vacuum-separated HfO₂ (111) slab containing 5 cation planes and constructed from the non-centrosymmetric orthorhombic structure (space group Pca2_1), biaxially strained by +1.5%, positive and negative faces capped with OH⁻ and H⁺ respectively, 1 of each per 46 Å² cell, polar axis [001] / one-shot HSE06 on r2SCAN+rVV10 orbitals and geometries (remark: this method missed its lab check; sensitive to the arrangement of H; the k-mesh can miss a band edge) / ionisation potential from the bulk valence band maximum at the positively polarised face 7.76 eV / ionization energy from the bulk VBM at the negative polar surface 7.14 eV
free-standing ZrO₂ slab (parent phase: monoclinic P21/c, orientation: (001), cation layers: 6), NH groups replacing surface oxygen one for one, 2 per 27 Å² on each face / HSE06 on r2SCAN+rVV10 geometries (remark: this method missed its lab check; sensitive to the arrangement of H; the k-mesh can miss a band edge) / IP (bulk VBM, average of both sides) 6.54 eV
isolated slab with 5 metal-atom layers built from bulk antipolar Pbca Hf₀.₅Zr₀.₅O₂ in the (010) orientation, clean slab, Hf and Zr on alternating planes, indexed to a 10.0 × 5.2 × 5.1 Å bulk cell / one-shot HSE06 on r2SCAN+rVV10 orbitals and geometries (remark: this method missed its lab check; the k-mesh can miss a band edge) / IE from the bulk valence band edge (higher-E_vac face) 9.85 eV / IE from the bulk valence band edge (lower-E_vac face) 8.97 eV
a free-standing (-201) film of 10 cation layers cut from θ (C2/m) Al2O3, indexed on a 11.8 × 2.9 × 5.6 Å cell, bare / r2SCAN+rVV10 (remark: not checked against measurements; the k-mesh can miss a band edge) / ionization energy averaged over both surfaces 7.93 eV / Eea averaged over the two sides 2.82 eV / calculated electronic band gap (counting any surface states) 5.11 eV